DFT results

compound & symmetry & case & expt. & method & remark & result \\
\hline
NiCoPt₂Pd₂ & No. 11 & periodic 2/2 multilayer & - & PBEsol & - & volume 13.5 Å³/atom \\
HgAu₂Li₂Hf & No. 8 & - & - & rVV10 & doubtful: it includes the strain energy of another functional's geometry & energy of formation -0.34 eV/atom \\
Al₂PtCuCo & No. 25 & periodic 1/1 multilayer & - & r²SCAN & - & volume 13.0 Å³/atom \\
InLu₃C & No. 221 & - & - & mBEEF & doubtful: the average over energy may be far from the value at the Fermi level itself, and can even change the other way & density of states within about 0.4 eV of the Fermi level 0.195 states/eV per atom \\
Hf3Zr3PtPd & R-3 & 2 + 2 superlattice & - & HSE12s & - & density of states within about 0.4 eV of the Fermi level 0.805 states/eV per atom \\
Co₂Ti₂SiGe & No. 26 & periodic 4/4 multilayer & - & PBEsol & - & density of states within about 0.4 eV of the Fermi level 0.768 states/eV per atom \\
RuCoCaSiGe & No. 99 & periodic 2/2 multilayer & - & SevenNet-l3i5 (machine-learned potential) & - & energy of formation -0.58 eV/atom \\
MgAgCaSr & No. 6 & periodic 1/1 multilayer & - & AM05 & - & density of states within about 0.4 eV of the Fermi level 0.774 states/eV per atom \\
IrFe₃Ti₂Hf₂ & No. 99 & periodic 2/2 multilayer & - & PBEsol+SOC & doubtful & net moment 0.09 μB/atom \\
CaIrO3-type MgGeO₃ & - & - & MgGeO3 (phase not stated): refractive index = 1.741 (at 589 nm, least principal value) & HSE06 & - & onset of strong absorption (10 per μm) 6.093 eV; reflectance at 589 nm 8.829 %; refractive index at 589 nm 1.845; extinction coefficient at 589 nm 0.000; refractive index at 193 nm 2.091; extinction coefficient at 193 nm 0.207 \\
RbInAsH & P63mc & - & - & MS0 & - & calculated band gap 0.96 eV \\
Bi₂Se₂ICl & No. 156 & periodic 1/1 multilayer & - & r2SCAN+D3(BJ) & - & mean electron mass 0.37 m_e \\
CoZn₃ & No. 139 & - & - & MACE-MPA-0 (machine-learned potential) & - & volume 13.0 Å³/atom \\
Y3GaN & Pm-3m & - & - & PET-MAD-S 1.6 (machine-learned potential) & - & energy of formation -1.16 eV/atom \\
Ru₂Pt₅Pd₅ & No. 51 & periodic 2/2 multilayer & - & PBEsol & - & density of states within about 0.4 eV of the Fermi level 1.479 states/eV per atom \\
Bi₂InAu₂Ag & No. 115 & - & - & SCAN & - & reflectance at 589 nm 68.81 %; refractive index at 589 nm 1.959; extinction coefficient at 589 nm 4.045; refractive index at 193 nm 0.978; extinction coefficient at 193 nm 1.812 \\
NiGe₂ & No. 225 & - & - & HISS & - & highest zone-centre vibration of the computed cell 215.7 cm⁻¹; Poisson's ratio (Hill average) 0.362; longitudinal speed of sound in a polycrystal 4.892 km/s; transverse speed of sound in a polycrystal 2.272 km/s; elastic Debye temperature 309.1 K \\
CoRh₃ & No. 221 & - & - & PBEsol & - & lattice constant a 3.722 Å; density 11.84 g/cm³; mean distance to the nearest neighbour 2.632 Å; mean distance from Co to its 12 nearest neighbours 2.632 Å \\
Ru₃WTi₂Ta₂ & No. 123 & periodic 4/4 multilayer & - & HISS+SOC & - & density of states within about 0.4 eV of the Fermi level 0.345 states/eV per atom \\
CdAuMg₂Ba & No. 107 & - & - & r²SCAN & - & density of states within about 0.4 eV of the Fermi level 0.618 states/eV per atom \\
marcasite-type RuN₂ & - & - & - & HSEsol & - & calculated band gap 0.00 eV \\
PtNiMo₂ & No. 25 & periodic 1/1 multilayer & - & EAM (force field) & - & shear modulus (Hill average) 16.23 GPa; Young's modulus (Hill average) 46.76 GPa; highest zone-centre vibration of the computed cell 199.8 cm⁻¹; Poisson's ratio (Hill average) 0.441; longitudinal speed of sound in a polycrystal 3.512 km/s; transverse speed of sound in a polycrystal 1.141 km/s \\
Pd4Ag2ZnHg & P4/mmm & 1 + 1 superlattice & - & HSE06 & doubtful: it relaxed to a cell whose proportions differ from the given one's by over 8% & calculated band gap 0.00 eV \\
Po₂Bi₂S & - & sheet, bilayer, parallel stacking, Po over S & - & HSE06+D3 & - & calculated band gap 0.75 eV \\